First-principles data

* BaPbLu4O8 (Amm2): HSE06 mean distance from Pb to its 6 nearest neighbours 2.659 Å
* Fe6In5Pb (Immm): r2SCAN mean distance from Pb to its 6 nearest neighbours 2.675 Å